At the PBEsol level, BaCaAg₂P₂ in P-3m1, trigonal shows an elastic constant C44 of 35.53 GPa, a Poisson's ratio (Hill average) of 0.256, a longitudinal speed of sound in a polycrystal of 4.524 km/s, a transverse speed of sound in a polycrystal of 2.590 km/s and an elastic Debye temperature of 303.6 K. At the PBEsol level, Cs₂ZnSnCl₆ in Fm-3m, cubic shows an elastic constant C44 of 11.74 GPa, a Poisson's ratio (Hill average) of 0.316, a longitudinal speed of sound in a polycrystal of 3.683 km/s, a transverse speed of sound in a polycrystal of 1.909 km/s and an elastic Debye temperature of 208.6 K. According to PBEsol, TiHfGe in P4/nmm, tetragonal has an elastic constant C44 of 51.45 GPa, a Drude plasma energy (mean over directions) of 3.733 eV, a Drude plasma energy (in the basal plane) of 4.197 eV, a Drude plasma energy (along c) of 2.564 eV, a resistivity times mean free path, ρλ (mean over directions) of 14.49 10⁻¹⁶ Ω m² and a resistivity times mean free path, ρλ (in the basal plane) of 11.76 10⁻¹⁶ Ω m². At the PET-MAD-S 1.6 (machine-learned potential) level, Sr₂OPo in P4/nmm, tetragonal shows an elastic constant C44 of 14.04 GPa, a Poisson's ratio (Hill average) of 0.302, a longitudinal speed of sound in a polycrystal of 3.576 km/s, a transverse speed of sound in a polycrystal of 1.903 km/s and an elastic Debye temperature of 208.9 K.